| formula | case | method | remark | result |
|---|---|---|---|---|
| CO/Pt(111), clean surface | molecular adsorption, coverage 0.94 nm⁻² | rev-vdW-DF2 | the same calculation in r2SCAN+rVV10 missed its lab check | adsorption energy E_ads (negative = exothermic) -1.91 eV |
| SiCl4 adsorbed on Ge(100)-(2×1), with one H on each dimer atom | coverage 0.78 per nm², intact | r2SCAN+rVV10 | not checked against measurements | adsorption energy E_ads (negative = exothermic) -0.34 eV |
| atomic O adsorbed on bare 4H-SiC(11-20) | coverage 0.93 per nm² | RPBE-D3//r2SCAN+rVV10 | the same calculation in r2SCAN+rVV10 missed its lab check; a bond of the surface opens | adsorption energy E_ads (negative = exothermic) -5.45 eV; Ead referenced to 0.5 O2 -2.55 eV |
| Zn(C2H5)F/Ru(0001) | - | RPBE//rev-vdW-DF2 | the same calculation in rev-vdW-DF2 missed its lab check | E_ads (negative if bound) -0.49 eV; reaction energy to form it from solid zinc and gaseous CH4, HF and H2 1.17 eV |
| HF adsorbate on a hydroxylated α-Al2O3(0001) surface with a bridging OH coverage of 15.3 per nm² | molecular adsorption, coverage 0.73 nm⁻² | ωB97M-V//r2SCAN+rVV10 | not checked against measurements | adsorption energy E_ads (negative = exothermic) -0.84 eV |
| SiHCl3 adsorbate on Si–CH3-functionalized α-cristobalite SiO2(101) (Si–CH3: 4.9 nm⁻²) | molecular adsorption, coverage 0.61 nm⁻² | RPBE-D3//r2SCAN+rVV10 | not checked against measurements | adsorption energy E_ads (negative = exothermic) -0.36 eV |
| H2O adsorbed on F-precovered Ir(111) with 13.6 F atoms per nm² | slab area 1.03 × 10⁻¹⁴ cm² per cell | rev-vdW-DF2 | this method missed its lab check on clean surfaces | E_ads (negative if bound) -1.99 eV; shift in adsorption energy vs. the clean surface (positive if weaker) -1.46 eV |
| RuCpEt(CO)2 adsorbed on bare Cu2O(111) | molecular adsorption, coverage 0.81 nm⁻² | RPBE-D3//r2SCAN+rVV10 | not checked against measurements; the surface is metastable, as it has a lower form | adsorption energy E_ads (negative = exothermic) -1.40 eV |
| EtSH/GaN(10-10) (clean surface) | molecular adsorption, coverage 1.01 nm⁻² | r2SCAN+rVV10 | not checked against measurements; at best metastable, as a reacted form is lower in r2SCAN+rVV10 | adsorption energy E_ads (negative = exothermic) -1.31 eV |
| HF on clean GaSb(110) | molecular adsorption, coverage 0.63 nm⁻² | HSE06-D3//r2SCAN+rVV10 | the same calculation in r2SCAN+rVV10 missed its lab check | adsorption energy E_ads (negative = exothermic) -0.40 eV |
| CH3 on clean NiAl(110) | molecular adsorption, coverage 1.08 nm⁻² | rev-vdW-DF2 | the same calculation in r2SCAN+rVV10 missed its lab check | adsorption energy E_ads (negative = exothermic) -1.69 eV |
| SiF4 on the rutile TiO2 (110) surface, bare | molecular adsorption, coverage 0.87 nm⁻² | ωB97M-V//r2SCAN+rVV10 | not checked against measurements; depends on the slab's thickness; at best metastable, as a reacted form is lower in r2SCAN+rVV10 | adsorption energy E_ads (negative = exothermic) -0.69 eV |
| HCl adsorbed on Si-terminated CoSi2(111) precovered with 2.0 Co(Cp) per nm² | slab area 1.49 × 10⁻¹⁴ cm² per cell | optB88-vdW//rev-vdW-DF2 | the same calculation in rev-vdW-DF2 missed its lab check on clean surfaces | E_ads (negative if bound) -0.65 eV |
| InCl3/NH-terminated TiN(111), NH filling the next N layer | molecular adsorption, coverage 1.08 nm⁻² | rev-vdW-DF2 | not checked against measurements; an idealized termination; counts from the monomer, though the vapour can be largely dimers | adsorption energy E_ads (negative = exothermic) -1.57 eV |
| H2S adsorbate on NH2/NH-terminated β-Si3N4(10-10) (4.5 NH2 nm⁻², 4.5 NH nm⁻²) | molecular adsorption, coverage 0.76 nm⁻² | RPA@PBEsol//r2SCAN+rVV10 | not checked against measurements | adsorption energy E_ads (negative = exothermic) -0.27 eV |
| MoF5/Mo(111) | - | rev-vdW-DF2 | this method missed its lab check; some starts fell apart, so it may be short-lived | E_ads (negative if bound) -4.95 eV; ΔEf (vs. Mo(s), HF(g), H2(g)) -5.57 eV |
| CpH adsorbed on Ni-terminated δ-Ni2Si(100) (axes b < a < c) | - | rev-vdW-DF2 | this method missed its lab check | E_ads (negative if bound) -2.15 eV; energy of formation from CH4(g) and H2(g) 3.85 eV |
| fluorine atom adsorbed on the clean (10-10) facet of AlN | adsorbate surface density 1.08 × 10¹⁸ m⁻² | HSE06-D3//r2SCAN+rVV10 | not checked against measurements | adsorption energy E_ads (negative = exothermic) -4.57 eV; Ead referenced to 0.5 F2 -3.80 eV |
| Hf(NMe2)4 adsorbed on bare hexagonal La2O3(0001) | molecular adsorption, coverage 0.83 nm⁻² | RPBE-D3//r2SCAN+rVV10 | not checked against measurements | adsorption energy E_ads (negative = exothermic) -2.04 eV |
| atomic N adsorbed on bare β-Ga2O3(010) | adsorbate surface density 0.73 × 10¹⁸ m⁻² | HSE06-D3//r2SCAN+rVV10 | not checked against measurements; the surface is metastable, as it has a lower form; a bond of the surface opens | adsorption energy E_ads (negative = exothermic) -2.37 eV; Ead referenced to 0.5 N2 2.54 eV |
| H2 adsorbed on O-precovered Rh(111) with 11.9 O atoms per nm² | slab area 1.01 × 10⁻¹⁴ cm² per cell | r2SCAN+rVV10//rev-vdW-DF2 | the same calculation in rev-vdW-DF2 missed its lab check on clean surfaces; the slab's lower magnetic state isn't used | E_ads (negative if bound) -0.31 eV |
| NF3 on the 2×1 Si(100) surface, each dimer half OH- and half H-terminated, with the OH ends all on one side of the row | molecular adsorption, coverage 0.85 nm⁻² | r2SCAN+rVV10 | not checked against measurements; at best metastable, as a reacted form is lower in r2SCAN+rVV10 | adsorption energy E_ads (negative = exothermic) -0.23 eV |
| InCl3 adsorbed on the hydroxylated monoclinic ZrO2 (-111) surface (4.5 bridging OH/nm²) | molecular adsorption, coverage 0.75 nm⁻² | ωB97M-V//r2SCAN+rVV10 | not checked against measurements; counts from the monomer, though the vapour can be largely dimers; a bond of the surface opens | adsorption energy E_ads (negative = exothermic) -3.15 eV |
| AlMe2(OiPr) adsorbed on fluorinated wurtzite ZnO(10-10), with 11.9 F per nm² | molecular adsorption, coverage 0.75 nm⁻² | RPBE-D3//r2SCAN+rVV10 | not checked against measurements; counts from the monomer, though the vapour can be largely dimers; the surface is metastable, as it has a lower form; at best metastable, as a reacted form is lower in r2SCAN+rVV10; a bond of the surface opens | adsorption energy E_ads (negative = exothermic) -2.18 eV |